Calculated properties

- strontium tin oxide (Sr3SnO5) [Imma]: r²SCAN net moment 0.00 μB per atom
- scandium zirconium carbide (Sc2Zr6C7) [Fm-3m]: r²SCAN net moment 0.00 μB per atom